| Crystal | Space group | Case | lab value | Functional | Remark | Calculated band gap [eV] |
|---|---|---|---|---|---|---|
| Sc3Rh2 | - | thin (0001)-oriented layer, about 11 Å thick, with Zr for the outermost Sc | - | DFT (PBEsol) | - | 0.0 |
| Cr2Rh3Zn (1 1 0) | P4/mmm, tetragonal | 4.2 Å film | - | DFT (PBEsol) | - | 0.0 |
| ordered Mg0.4Zn0.6Se (1 0 0) | I-4m2, tetragonal | 8.1 Å film | - | HSE06 hybrid DFT | - | 3.2 |
| Sc2MoO6 (0 0 1) | P42/mnm, tetragonal | 18.5 Å film | - | HSE06 hybrid DFT | - | 3.1 |
| PtS2Cl2 | C2/m | sheet, 3 layers | - | HSE06+D3 | - | 1.4 |
| CaCO3 | P-1, triclinic | - | - | DFT (PBEsol) | - | 4.8 |
| Hf3IrAu2Al3 (10-10) | P-62m, hexagonal | 11.6 Å film | - | r²SCAN+SOC | - | 0.0 |
| Au5Zn4Al | P4/mmm | (110) surface, 6.7 Å film | - | HSE06 hybrid DFT | - | 0.0 |
| ordered Hf0.8Ti0.2N (1 1 0) | I4/m, tetragonal | 14.9 Å film | - | DFT (PBEsol) | - | 0.0 |
| hexagonal close-packed Al (10-11) | - | 15.3 Å film | bulk Al (phase not stated): band gap 0 eV (a metal, no gap) | HSEsol | - | 0.0 |
| ordered Sn0.5Ge0.5Se2 | C2/c, monoclinic | - | - | rVV10 | doubtful: it relaxed to a cell whose proportions differ from the given one's by over 8% | 0.0 |
| Sc5GeTe5 (1 0 0) | C2/m, monoclinic | 12.1 Å film | - | HISS | - | 0.0 |
| La2I5 (0 0 1) | P21/m, monoclinic | 14.7 Å film | - | HSE06 hybrid DFT | - | 0.0 |
| At | Cmce, orthorhombic | two-dimensional structure, 3 layers | - | PBEsol+D3(BJ) | - | 0.6 |
| YbFe4Ge2 (1 0 0) | P42/mnm, tetragonal | 10.6 Å film | - | HSE03 | - | 0.0 |
| YHBrI | R3m, rhombohedral | two-dimensional structure, 3 layers | - | HSE06+D3 | - | 4.0 |